formula, case, method, remark, result
CH3I adsorbed on the Cu(111) surface, -, optB88-vdW//rev-vdW-DF2, the same calculation in rev-vdW-DF2 missed its lab check, "adsorption energy (negative if bound) -0.60 eV; formation energy (against CH4(g), HI(g) and H2(g)) 0.03 eV"
SiI3N(C(CH3)(NCH3))(CH3) adsorbed on Si-terminated CoSi2(111), -, RPBE//rev-vdW-DF2, "the same calculation in rev-vdW-DF2 missed its lab check; a lower, chelated state may have been missed", "adsorption energy (negative if bound) 0.62 eV; formation energy (against CH4(g), NH3(g), SiH4(g), HI(g) and H2(g)) 3.93 eV"
NH2 adsorbed on amorphous Si3N4 with 4.3 NH2 and 4.3 NH per nm², "adsorbed as the whole molecule, 0.86 per square nanometre", rev-vdW-DF2//r²SCAN+rVV10, "not checked against measurements; one small patch, and a learned potential made the glass; the surface is metastable, as it has a lower form; a bond of the surface opens", adsorption energy (negative if bound) -1.86 eV
"AlMe3 adsorbed on Si(111), with one CH3 on each top Si atom", "coverage 0.87 per nm², intact", RPA+rSE@PBEsol//r²SCAN+rVV10, "not checked against measurements; counts from the monomer, though the vapour can be largely dimers", adsorption energy (negative if bound) -0.41 eV
acetylacetonate species Rh(C2H4)2(acac) adsorbed on the (211) face of rhodium, acac: acetylacetonate, optB88-vdW//rev-vdW-DF2, the same calculation in rev-vdW-DF2 missed its lab check, "adsorption energy (negative if bound) -2.76 eV; formation energy (against Rh(s), CH4(g), H2O(g) and H2(g)) 7.07 eV"
atomic Cl adsorbed on the clean TiC(100) surface, adsorbate surface density 0.82 × 10¹⁸ m⁻², RPBE, the same calculation in r2SCAN+rVV10 missed its lab check, adsorption energy (negative if bound) -2.31 eV; adsorption energy (against half a free Cl2 molecule) -1.02 eV
dimethylamine adsorbed on an adsorbate-free Co(0001) surface, "adsorbed as the whole molecule, 1.19 per square nanometre", rev-vdW-DF2, the same calculation in r2SCAN+rVV10 missed its lab check, adsorption energy (negative if bound) -1.10 eV
AlH(CH3)F adsorbed on Al-terminated Al3Ta(110), -, RPBE//rev-vdW-DF2, the same calculation in rev-vdW-DF2 missed its lab check, "adsorption energy (negative if bound) -1.45 eV; formation energy (against Al(s), CH4(g), HF(g) and H2(g)) -1.66 eV"
HCl adsorbed on Ir(111), -, rev-vdW-DF2, this method missed its lab check, adsorption energy (negative if bound) -0.27 eV
"O3 adsorbed on hydroxylated monoclinic HfO2(-111), with 2.3 terminal OH and 2.3 bridging OH per nm²", "coverage 0.76 per nm², intact", rev-vdW-DF2//r²SCAN+rVV10, not checked against measurements, adsorption energy (negative if bound) -0.79 eV
"SiHMe3 adsorbed on dried amorphous SiO2, with strained, exposed Si and 1.4 free OH per nm²", "coverage 0.69 per nm², intact", HSE06-D3//r²SCAN+rVV10, "the same calculation in r2SCAN+rVV10 missed its lab check; one small patch, and a learned potential made the glass; the surface is metastable, as it has a lower form; at best metastable, as a reacted form is lower in r2SCAN+rVV10", adsorption energy (negative if bound) -0.66 eV
SiCl4 adsorbed on Si-terminated NiSi2(111) precovered with 2.6 Me-amd per nm², "1.54 nm² cell, Me-amd: N,N'-dimethylacetamidinate", optB88-vdW//rev-vdW-DF2, the same calculation in rev-vdW-DF2 missed its lab check on clean surfaces, adsorption energy (negative if bound) -0.62 eV
MeOH adsorbed on bare hexagonal La2O3(0001), "adsorbed as the whole molecule, 0.83 per square nanometre", ωB97M-V//r²SCAN+rVV10, "at best metastable, as a reacted form is lower in r2SCAN+rVV10", adsorption energy (negative if bound) -0.77 eV
SiH2Cl2 adsorbed on Sc/Si-terminated ScSi(010) (axes c < a < b), -, rev-vdW-DF2, "this method missed its lab check; some starts fell apart, so it may be short-lived", "adsorption energy (negative if bound) -2.33 eV; formation energy (against HCl(g), SiH4(g) and H2(g)) -3.92 eV"
HfCp(NMe2)3 adsorbed on amorphous InGaZnO4 with 6.9 OH per nm², "adsorbed as the whole molecule, 0.86 per square nanometre", ωB97M-V//r²SCAN+rVV10, "not checked against measurements; one small patch, and a learned potential made the glass; the surface is metastable, as it has a lower form", adsorption energy (negative if bound) -2.63 eV
"atomic O adsorbed on hydroxylated tetragonal SrTiO3(001), SrO-ended, with 3.3 OH that bridge two Sr and 3.3 lattice OH per nm²", adsorbate surface density 0.83 × 10¹⁸ m⁻², ωB97M-V//r²SCAN+rVV10, "not checked against measurements; the real surface's reconstruction is left out; the surface is metastable, as it has a lower form; a bond of the surface opens", adsorption energy (negative if bound) -2.46 eV; adsorption energy (against half a free O2 molecule) 0.21 eV